Simulation summary

Within DFT (PBEsol), a sheet of ZrSnS2Se2 in Pm (3 layers) (remark: doubtful) is found to have an E$_{vac}$ − E$_F$ of 6.0 eV.